{"formula": "LiFePO₄", "sg": "I4̄", "xc": "PET-OMat-S (machine-learned potential)", "relative energy vs. the Pnma polymorph [meV atom⁻¹]": 64.94}
{"formula": "Ca2SiO4", "sg": "P63mc", "xc": "PBE", "remark": "doubtful: it includes the strain energy of another functional's geometry", "relative energy vs. the Pnma polymorph [meV atom⁻¹]": 228.6}
{"formula": "rock-salt SnSe", "sg": "Fm3̄m", "xc": "rev-vdW-DF2", "remark": "doubtful", "relative energy vs. the Pnma polymorph [meV atom⁻¹]": -4.64}
{"formula": "SrZrO3", "sg": "Imma", "xc": "PBEsol", "relative energy vs. the Pnma polymorph [meV atom⁻¹]": 5.17}